HSE06 predicts that Zn$_{3}$As$_{2}$O$_{8}$ (#14) has a calculated band gap of 4.38 eV.
r2SCAN+rVV10 predicts that Ge$_{3}$SeS$_{2}$ (#62) has a density of 4.55 g/cm³, an energy above competing phases of 29 meV/atom and a cohesive energy of 3.76 eV/atom.
HSE06 predicts that Sc$_{2}$Ge$_{3}$O$_{9}$ (#167) has a volume of 11.7 Å³/atom.
the study of a defect (r2SCAN, against HSE06's band edges) predicts that phosphorus incorporated on the silicon sublattice ($\mathrm{P_{Si}}$) in ordered Ru$_{2}$Ge$_{0.5}$Si$_{2.5}$ (#29) has a defect's formation energy in mid-gap, under the growth that favours it of 0.36 eV.
HSE06 predicts that ZrGaKSe$_{4}$ (#12) has a calculated band gap of 1.08 eV.
r2SCAN+rVV10 gives SnBaTe$_{2}$ (#166) a shear modulus of 21 GPa and a Young's modulus of 53 GPa.
r2SCAN predicts that Mo$_{5}$N$_{6}$ (#193) has a density of 8.16 g/cm³ and a cohesive energy of 5.64 eV/atom.
HSE06, as a correction to r2SCAN+rVV10 predicts that the α-AgSO$_{4}$ (001) surface (#15) has an ionisation energy by HSE06 of 8.12 eV and an electron affinity by HSE06 at the most stable face of 6.25 eV.
HSE06 predicts that ordered Ba$_{1.5}$Sr$_{0.5}$CaMoO$_{6}$ (#115) has a volume of 14.5 Å³/atom.
G0W0@r2SCAN gives Ba$_{2}$KPCl$_{2}$ (#194) a calculated band gap by G0W0 of 2.62 eV.
r2SCAN+rVV10 gives MoSb$_{11}$As$_{12}$Te$_{36}$ (#6) a largest atomic moment of 2.11 μB, a magnetisation of 0.00 T and a lead of parallel spins over the best other order of -3 meV per magnetic atom.
r2SCAN+rVV10 predicts that Dy$_{3}$CdO$_{2}$B$_{2}$H$_{8}$Br$_{4}$F (#143) has a hole mass in the heaviest direction of 17.46 mₑ.
r2SCAN predicts that Sc$_{13}$N$_{15}$ (#123) has a mean surface energy of the equilibrium shape of 0.42 J/m², a share of the equilibrium shape on its main form of face of 78 %, a flatness of the equilibrium shape of 6.95, an elongation of the equilibrium shape of 1, a sphericity of the equilibrium shape of 0.52 and a formation energy of a 5 nm particle of -1.906 eV per atom.
r2SCAN gives Tl12Ru12O41 (P3m1) a formation energy of -1.05 eV/atom.
r2SCAN gives AlGa$_{2}$Ir$_{2}$ (#139) (remark: the magnetic order is undecided) a magnetic moment of 0.16 μB/atom.
r2SCAN gives the (0001) surface of MgCu3 (R-3m) a surface energy of 1.39 J/m2.
r2SCAN gives the (001) surface of PaTa (P4/nmm) a surface energy of 1.91 J/m2.
r2SCAN gives the (100) surface of Ge3Te2O12 (P213) a surface energy of 0.92 J/m2.
r2SCAN predicts that the Au$_{7}$Cu$_{11}$Si$_{2}$ (22-1) surface (#5) has a surface energy of 1.27 J/m2.
r2SCAN gives IrSi$_{2}$ (#12) a bulk modulus of 194 GPa.
r2SCAN+rVV10 predicts that ScBi$_{3}$S$_{6}$ (#206) has a density of 5.55 g/cm³, an energy above competing phases of 53 meV/atom and a cohesive energy of 3.85 eV/atom.
HSE06 gives RaTe$_{3}$O$_{9}$ (#11) a calculated band gap of 3.22 eV.
r2SCAN predicts that the (10-10) surface of Mg2CuZn3 (P63/mmc) has a surface energy of 1.16 J/m2.
r2SCAN gives Bi$_{3}$Ba$_{8}$AsSe$_{2}$ (#5) a bulk modulus of 25 GPa.